Calculated properties

| compound | case | method | remark | result |
|---|---|---|---|---|
| clean wurtzite ZnO(10-10) | C atom (in C2H6N; bonded to 3 H and N; C-N 1.45 Å) of the adsorbed product of the step Hf(NMe2)4 → Hf(NMe2)3* + NMe2*, coverage 0.75 per nm² | PBEsol ΔSCF on r²SCAN+rVV10 geometries | its lab check passed, but had no case like this; the product may have lower forms | core-level C 1s binding energy (from the vacuum level of the adsorbate-free surface, calibrated to one measured line) 289.91 eV |
| bare (010) surface of NiSi (space group Pnma, b < a and b < c) | C atom (bonded to 3 F and C; one of 2 alike) of intact adsorbed hexafluoroacetylacetone (enol), coverage 0.89 per nm² | PBEsol ΔSCF on r²SCAN+rVV10 geometries | its lab check passed, but had no case like this; the thin slab distorts; the surface is metastable, as it has a lower form | core-level C 1s binding energy (from the Fermi level, calibrated to one measured line) 291.64 eV |
| Cl-terminated Si(100)-(2×1) (one Cl per dimer atom) | C atom (in C2H6In; bonded to 3 H and In; one of 2 alike) of reacted InMe3 (split into C2H6ClIn (with Cl from the slab, with no bond to the surface) and CH3 (on Si)), coverage 0.85 per nm² | r²SCAN ΔSCF on r²SCAN+rVV10 geometries | its lab check passed, but had no case like this; other products may be lower | core-level C 1s binding energy (from the vacuum level of the adsorbate-free surface, calibrated to one measured line) 289.12 eV |
| bare Ru(0001) slab | C atom (in C14H17Ru; bonded to 3 C and Ru; C-C 1.43 to 1.50 Å, C-Ru 2.17 Å) of the adsorbed product of the step Ru(EtCp)2 → C14H17Ru* + H* (Ru(EtCp)2 dissociates at a C-H bond of an ethyl's CH3), coverage 0.99 per nm² | r²SCAN ΔSCF on r²SCAN+rVV10 geometries | its lab check passed, but had no case like this; the product may have lower forms; the hole is probably overscreened in this small cell; a charge-transfer final state, so the main line may lie higher | core-level C 1s binding energy (from the Fermi level, calibrated to one measured line) 285.50 eV |
| amorphous SiO2 with 4.1 OH per nm² | C atom (in C7H18NSi, which has no bond to the surface; bonded to 2 H and 2 C; one of 2 alike) of reacted trimethyl(pyrrolidino)silane (turned into C7H18NSi (with H from the slab, with no bond to the surface)), coverage 0.69 per nm² | PBEsol ΔSCF on r²SCAN+rVV10 geometries | its lab check passed, but had no case like this; one small patch, and a learned potential made the glass; the surface is metastable, as it has a lower form; other products may be lower | core-level C 1s binding energy (from the vacuum level of the adsorbate-free surface, calibrated to one measured line) 290.58 eV |
| β-Si3N4(0001) with 6.0 NH2 and 6.0 NH per nm² | C atom (in C13H17HfO; bonded to 3 H and O) of the adsorbed product of the step N-H* + Hf(MeCp)2Me(OMe) → N-Hf(MeCp)2(OMe)* + CH4, coverage 0.67 per nm² | HSE06 ΔSCF on r²SCAN+rVV10 geometries | its lab check passed, but had no case like this; the product may have lower forms | core-level C 1s binding energy (from the vacuum level of the adsorbate-free surface, calibrated to one measured line) 290.84 eV |
| clean (110)-oriented RuAl surface | C atom (bonded to O and W, and to 2 Ru and Al of the surface; one of 3 alike) of intact adsorbed W(CO)6, coverage 1.00 per nm² | RPBE ΔSCF on r²SCAN+rVV10 geometries | its lab check passed, but had no case like this; at best metastable, as a reacted form is lower | core-level C 1s binding energy (from the Fermi level, calibrated to one measured line) 285.37 eV |
| amorphous Al2O3 with 7.2 OH per nm² | C atom (bonded to H and 2 C; one of 4 alike) of intact adsorbed benzotriazole, coverage 0.90 per nm² | HSE06 ΔSCF on r²SCAN+rVV10 geometries | its lab check passed, but had no case like this; one small patch, and a learned potential made the glass; the surface is metastable, as it has a lower form | core-level C 1s binding energy (from the vacuum level of the adsorbate-free surface, calibrated to one measured line) 290.67 eV |
| clean (001) face of TiSi<sub>2</sub> in the C54 structure | C atom (in C4H10Ga; bonded to 2 H, C and Ga, and to Ti of the surface) of reacted GaEt3 (split into C4H10Ga (on Si and Ti) and C2H5 (on Si and Ti)), coverage 0.64 per nm² | RPBE ΔSCF on r²SCAN+rVV10 geometries | its lab check passed, but had no case like this; the thin slab distorts; the surface is metastable, as it has a lower form; other products may be lower | core-level C 1s binding energy (from the Fermi level, calibrated to one measured line) 284.59 eV |
| clean (100)-oriented TiN surface | C atom (bonded to 2 C, and to Ti of the surface; one of 2 alike) of intact adsorbed 3-hexyne, coverage 0.86 per nm² | RPBE ΔSCF on r²SCAN+rVV10 geometries | its lab check passed, but had no case like this; a bond of the surface opens | core-level C 1s binding energy (from the Fermi level, calibrated to one measured line) 283.14 eV |
| gaseous bis(hexafluoroacetylacetonato)palladium (Pd(hfac)2) | C atom (bonded to O and 2 C; one of 4 alike), isolated molecule | HSE06 ΔSCF on r²SCAN+rVV10 geometries | its lab check passed, but lacked some of these elements | core-level C 1s binding energy (from the vacuum level, calibrated to one measured line) 294.10 eV; core-level C 1s binding-energy shift (relative to C bonded to 4 H in gaseous CH4) 3.26 eV |
| Mo(110) surface with a 1/2 ML (2×1) oxygen overlayer in threefold sites | C atom (in C2H5O; bonded to 2 H, O and C) of reacted Si(OEt)4 (split into C6H15O3Si (on Mo and O) and C2H5O (on Mo)), coverage 0.89 per nm² | r²SCAN ΔSCF on r²SCAN+rVV10 geometries | its lab check passed, but had no case like this; other products may be lower | core-level C 1s binding energy (from the Fermi level, calibrated to one measured line) 286.15 eV |
| gaseous bis(1-dimethylamino-2-methyl-2-propoxo)germanium (Ge(dmamp)2) | C atom (bonded to O and 3 C; C-O 1.41 Å, C-C 1.53 to 1.54 Å), isolated molecule | r²SCAN ΔSCF on r²SCAN+rVV10 geometries | - | core-level C 1s binding energy (from the vacuum level, calibrated to one measured line) 291.31 eV; core-level C 1s binding-energy shift (relative to C bonded to 4 H in gaseous CH4) 0.47 eV; initial-state part of the C 1s shift (relative to C bonded to 4 H in gaseous CH4) 1.87 eV; final-state (screening) part of the C 1s shift (relative to C bonded to 4 H in gaseous CH4) -1.40 eV |
| bare non-crystalline InGaZnO<sub>4</sub> | C atom (in C5H5; bonded to H and 2 C, and to In of the surface) of reacted MgCp2 (split into C5H5Mg (on O and Zn) and C5H5 (on In)), coverage 0.86 per nm² | r²SCAN ΔSCF on r²SCAN+rVV10 geometries | its lab check passed, but had no case like this; one small patch, and a learned potential made the glass; other products may be lower | core-level C 1s binding energy (from the vacuum level of the adsorbate-free surface, calibrated to one measured line) 289.78 eV |
| hydroxylated monoclinic HfO<sub>2</sub>(-111) surface (2.3 terminal OH/nm², 2.3 bridging OH/nm²) | C atom (bonded to 2 H and 2 C; C-C 1.52 to 1.53 Å) of intact adsorbed BuPO3H2, coverage 0.76 per nm² | r²SCAN ΔSCF on r²SCAN+rVV10 geometries | its lab check passed, but had no case like this; at best metastable, as a reacted form is lower | core-level C 1s binding energy (from the vacuum level of the adsorbate-free surface, calibrated to one measured line) 289.62 eV |
| uncovered (111) face of CoSi<sub>2</sub> with a terminal silicon–cobalt–silicon trilayer | C atom (in C3H5O; bonded to O and C, and to Co of the surface) of reacted EtCOOH (split into C3H5O (on Co and Si) and OH (on Si)), coverage 0.91 per nm² | RPBE ΔSCF on r²SCAN+rVV10 geometries | its lab check passed, but had no case like this; other products may be lower | core-level C 1s binding energy (from the Fermi level, calibrated to one measured line) 284.99 eV |
| gaseous hexafluoroacetylacetone (enol) (Hhfac) | C atom (bonded to O and 2 C; C-O 1.23 Å, C-C 1.43 to 1.54 Å), isolated molecule | RPBE ΔSCF on r²SCAN+rVV10 geometries | - | core-level C 1s binding energy (from the vacuum level, calibrated to one measured line) 294.11 eV; core-level C 1s binding-energy shift (relative to C bonded to 4 H in gaseous CH4) 3.27 eV |
| bare Rh(111) slab | C atom (in C2H5S; bonded to 2 H, C and S) of reacted EtSH (split into C2H5S (on Rh) and H (on Rh)), coverage 1.01 per nm² | PBEsol ΔSCF on r²SCAN+rVV10 geometries | its lab check passed, but had no case like this; other products may be lower | core-level C 1s binding energy (from the Fermi level, calibrated to one measured line) 284.92 eV |
| gaseous tris(dimethylamido)aluminium (Al(NMe2)3) | C atom (bonded to 3 H and N; one of 6 alike), isolated molecule | r²SCAN ΔSCF on r²SCAN+rVV10 geometries | its lab check passed, but lacked some of these elements | core-level C 1s binding energy (from the vacuum level, calibrated to one measured line) 291.05 eV; core-level C 1s binding-energy shift (relative to C bonded to 4 H in gaseous CH4) 0.21 eV; initial-state part of the C 1s shift (relative to C bonded to 4 H in gaseous CH4) 0.94 eV; final-state (screening) part of the C 1s shift (relative to C bonded to 4 H in gaseous CH4) -0.73 eV |
| gaseous tetraethoxysilane (Si(OEt)4) | C atom (bonded to 3 H and C; one of 4 alike), isolated molecule | RPBE ΔSCF on r²SCAN+rVV10 geometries | - | core-level C 1s binding energy (from the vacuum level, calibrated to one measured line) 290.38 eV; core-level C 1s binding-energy shift (relative to C bonded to 4 H in gaseous CH4) -0.46 eV |
| clean (10-10)-oriented GaN surface | C atom (in C4H12NSi; bonded to 3 H and Si; one of 2 alike) of reacted SiMe3(NMe2) (split into C4H12NSi (on Ga and N) and CH3 (on Ga)), coverage 1.01 per nm² | r²SCAN ΔSCF on r²SCAN+rVV10 geometries | its lab check passed, but had no case like this; other products may be lower | core-level C 1s binding energy (from the vacuum level of the adsorbate-free surface, calibrated to one measured line) 289.37 eV |
| bare Cu(111) slab | C atom (bonded to 3 F, and to Cu of the surface) of intact adsorbed CF3, coverage 1.14 per nm² | r²SCAN ΔSCF on r²SCAN+rVV10 geometries | its lab check passed, but had no case like this | core-level C 1s binding energy (from the Fermi level, calibrated to one measured line) 289.05 eV |
| gaseous bis(1-dimethylamino-2-methyl-2-propoxo)nickel (Ni(dmamp)2) | C atom (bonded to 3 H and N; one of 4 alike), isolated molecule | RPBE ΔSCF on r²SCAN+rVV10 geometries | its lab check passed, but lacked some of these elements | core-level C 1s binding energy (from the vacuum level, calibrated to one measured line) 290.92 eV; core-level C 1s binding-energy shift (relative to C bonded to 4 H in gaseous CH4) 0.08 eV |
| clean monoclinic ZrO<sub>2</sub>(-111) surface | C atom (bonded to H and 2 O, and to O of the surface) of intact adsorbed HCOOH, coverage 0.75 per nm² | PBEsol ΔSCF on r²SCAN+rVV10 geometries | its lab check passed, but had no case like this; at best metastable, as a reacted form is lower | core-level C 1s binding energy (from the vacuum level of the adsorbate-free surface, calibrated to one measured line) 294.33 eV |
| Ir(111), with a quarter layer of O in fcc hollows (2×2) | C atom (in C4F5; bonded to 2 F and C, and to Ir of the surface) of reacted hexafluorobutadiene (split into F (on Ir) and C4F5 (on Ir and O)), coverage 0.98 per nm² | PBEsol ΔSCF on r²SCAN+rVV10 geometries | its lab check passed, but had no case like this; other products may be lower | core-level C 1s binding energy (from the Fermi level, calibrated to one measured line) 287.44 eV |
| clean (110)-oriented GaAs surface | C atom (bonded to O and 2 C; one of 2 alike) of intact adsorbed acetylacetone (enol), coverage 0.74 per nm² | HSE06 ΔSCF on r²SCAN+rVV10 geometries | its lab check passed, but had no case like this; less sure, as electrons probably drifted into a level that the hole pulls down | core-level C 1s binding energy (from the vacuum level of the adsorbate-free surface, calibrated to one measured line) 292.22 eV |
| bare Ge(100) in the p(2×2) buckled-dimer reconstruction | C atom (in C2H5Zn; bonded to 3 H and C) of reacted ZnEt2 (split into C2H5Zn (on Ge) and C2H5 (on Ge)), coverage 0.78 per nm² | HSE06 ΔSCF on r²SCAN+rVV10 geometries | its lab check passed, but had no case like this; other products may be lower | core-level C 1s binding energy (from the vacuum level of the adsorbate-free surface, calibrated to one measured line) 289.07 eV |
| bare Si<sub>0.5</sub>Ge<sub>0.5</sub>(100) slab with surface dimers buckled in a p(2 × 2) pattern | C atom (in C2H6N; bonded to 3 H and N; one of 2 alike) of reacted SiMe2(NMe2)2 (split into C4H12NSi (on Ge and Si) and C2H6N (on Si)), coverage 0.82 per nm² | r²SCAN ΔSCF on r²SCAN+rVV10 geometries | its lab check passed, but had no case like this; one random arrangement of the alloy; other products may be lower | core-level C 1s binding energy (from the vacuum level of the adsorbate-free surface, calibrated to one measured line) 290.36 eV |